Crystal & System & Theory & Remark & Distance from O to the nearest host atom [angstrom] & Number of nearest neighbours of O \\
\hline
one oxygen atom introduced into the amorphous Ru$_{50}$Ti$_{50}$ structure & mean over cells, migration-limiting transition state of the easiest endless route & r2SCAN & a learned potential made the glass & 1.95 & 4.7 \\